Simulation summary

[DFT (r2SCAN)] LuFe2Si2 (I4/mmm), (100) surface, 7.7 Å film: net spin moment = 0.76 μ_B/atom
[DFT (r2SCAN)] FeRhCo2 (I-4m2): net spin moment = 1.91 μ_B/atom